Calculated properties

1. C5H12N2S (P21/c): r2SCAN+D3(BJ) (remark: doubtful: two programs disagree under rVV10) c 8.143 angstrom
2. V6MoRu (P4/mmm): SevenNet-0 (machine-learned potential) V/N 13.7 Å^3/atom
3. C20H28Se4 (P-1): r2SCAN+D3(BJ) CBM effective mass 1.32 m_e
4. TaPtNi2 (P4/mmm): HSE12s V/N 13.2 Å^3/atom